Task: estimate the r2SCAN with spin–orbit coupling result for CsTlSiS3 (space group P-1).
Answer: spin-splitting energy ΔE (VB) 0.00 meV, spin-splitting coefficient αVB 0.00 eV Å, energy separation of the spin-split conduction bands 0.00 meV and spin-splitting coefficient αCB 0.00 eV Å

Task: estimate the r2SCAN+U result for NiCoSnF6 (space group P312).
Answer: atomic volume 14.0 Å³ per atom